crystal, space group, system, functional, remark, result
P42/nmc ZrO2(100) on R-3m SrZrN2(10-14), -, -, r2SCAN+rVV10 with HSE06 band edges, -, valence-band edge of ZrO2 above that of SrZrN2 -2.34 eV; conduction-band edge of ZrO2 above that of SrZrN2 2.21 eV
"F-43m InP(111)B on P63/mmc SrIn2P2(0001), fit 2", -, -, r2SCAN+rVV10 with HSE06 band edges, -, valence-band edge of InP above that of SrIn2P2 -0.518 eV; conduction-band edge of InP above that of SrIn2P2 -0.138 eV
ZrReSi, No. 91, (111) facet, r2SCAN, -, surface energy σ 2.13 J/m^2
IrSi3 on amorphous Al2O3, -, -, r2SCAN, a learned potential made the glass; this method failed a lab check: effective work function on HfO₂, effective workfunction Φ_eff 4.13 eV